Task: estimate the HSE06 hybrid DFT result for tin on the germanium site in Sr2Pt3Al4Ge (#115) (1 out of 4).
Answer: density of states N(E) averaged over approximately E_F ± 0.4 eV 0.404 states/eV per atom

Q: What does optPBE-vdW give for rhodium on the iridium site in La3IrO7 (#63) (1 out of 4)?
A: The density of states N(E) averaged over approximately E_F ± 0.4 eV is 0.384 states/eV per atom, the electron spin polarization in an energy window around E_F is -41.36 %, the net magnetic moment of the simulation cell (spin only) is 7.931 Bohr magnetons and the highest spin moment of any atom is 1.203 Bohr magnetons.

Task: estimate the SOGGA result for gold on the iridium site (site 2 of 2) in WFeIr6 (#123) (1 out of 24).
Answer: density of states N(E) averaged over approximately E_F ± 0.4 eV 0.689 states/eV per atom, net magnetic moment of the simulation cell (spin only) 0.000 Bohr magnetons and highest spin moment of any atom 2.971 Bohr magnetons

Q: What does r2SCAN meta-GGA give for neutral chromium on the hafnium site in Cr4Hf2Ge5 (#72) (44-site supercell) (remark: doubtful)?
A: The density of states N(E) averaged over approximately E_F ± 0.4 eV is 0.631 states/eV per atom, the electron spin polarization in an energy window around E_F is 19.11 %, the net magnetic moment of the simulation cell (spin only) is 21.81 Bohr magnetons and the highest spin moment of any atom is 3.236 Bohr magnetons.

Task: estimate the AM05 result for orthorhombic platinum monosilicide (#62).
Answer: density of states N(E) averaged over approximately E_F ± 0.4 eV 0.255 states/eV per atom

Q: What does r2SCAN meta-GGA give for Cd substituting for Ag in AgCuZnGeTe4 (I-4) (12.5% Cd)?
A: The density of states N(E) averaged over approximately E_F ± 0.4 eV is 0.175 states/eV per atom.

Task: estimate the rVV10 result for B20 PtAl (#198).
Answer: density of states N(E) averaged over approximately E_F ± 0.4 eV 0.244 states/eV per atom

Q: What does HSE06 hybrid DFT give for Ca2Co4Ge3P (#99)?
A: The density of states N(E) averaged over approximately E_F ± 0.4 eV is 0.276 states/eV per atom, the electron spin polarization in an energy window around E_F is 8.03 % and the highest spin moment of any atom is 1.275 Bohr magnetons.

Q: What does r2SCAN+D3(BJ) give for a neutral H interstitial in LaPdIn4Ga2 (P4/mmm) (32-atom cell)?
A: The density of states N(E) averaged over approximately E_F ± 0.4 eV is 0.276 states/eV per atom.

Q: What does DFT-LDA give for Ta3W4N7 (#187)?
A: The density of states N(E) averaged over approximately E_F ± 0.4 eV is 0.415 states/eV per atom.

Task: estimate the DFT (PBEsol) result for MnNiAl2 (#123).
Answer: density of states N(E) averaged over approximately E_F ± 0.4 eV 0.492 states/eV per atom, electron spin polarization in an energy window around E_F -24.40 %, highest spin moment of any atom 2.093 Bohr magnetons, magnetocrystalline anisotropy energy E_MCA (positive favors an easy axis) 0.103 meV per atom, MAE per unit volume (positive for easy-axis anisotropy) 1.356 MJ/m³ and orbital moment of the most magnetic element 0.025 Bohr magnetons

Task: estimate the HISS result for a neutral silver vacancy in CaLa2Ag6 (#191) (27-site supercell).
Answer: density of states N(E) averaged over approximately E_F ± 0.4 eV 0.561 states/eV per atom